DFT results

| crystal | case | method | remark | core-level O 1s binding-energy shift (relative to its element's mean in the defect-free film) [eV] |
|---|---|---|---|---|
| a-InGaZnO4 at a low density of 5.24 g/cm³ | O atom (neighbours Ga at 1.92 Å (which has 3 O), Zn at 1.93 Å (3 O), Zn at 1.94 Å (4 O), Zn at 2.08 Å (4 O); 2.83 Å from the defect) at an O vacancy (charge 0; the missing O was bonded to 2 Ga and 1 Zn; nearest metals Ga at 1.5 Å, Ga at 1.6 Å, Zn at 1.9 Å, Zn at 3.1 Å and Ga at 3.7 Å) | HSE06 ΔSCF on r2SCAN geometries | not checked against measurements; a learned potential made the glass | 0.95 |